DFT results

crystal	system	theory	remark	quadrupole coupling C_Q of ¹⁷O [MHz]	field-gradient asymmetry η
low-density a-InGaZnO4 (ρ = 5.53 g/cm³)	O atom (bonded to 1 In and 2 Zn; to 2 In and 2 Zn without the defect; 3.35 Å from the defect) at interstitial H (charge +1; as a hydroxyl; nearest metals In at 2.6 Å, Ga at 2.6 Å, In at 3.0 Å, Ga at 3.0 Å and Zn at 3.5 Å)	r2SCAN	such values missed their lab check; a learned potential made the glass; includes a lasting rearrangement of the glass	2.88	0.09